DFT results

TaW3S5Se3 (space group P3m1), Sb replacing W (site 1 of 3), 1/9 substitution; r2SCAN meta-GGA (remark: doubtful: it includes the strain energy of another functional's geometry); substitution energy 4.61 eV
RbICl(100) surface (space group P-1), 13.7 Å thin film; HSE06 hybrid DFT; calculated band gap E_g 2.96 eV
CaNi2O5 (space group Cmcm); DFT (PBEsol) (remark: not the ground state; doubtful); formation enthalpy -1.13 eV/atom
ZrNiSi(100) surface (space group I4/mmm), 11.1 Å thin film; DFT (PBEsol); γ_surf 2.50 J m-2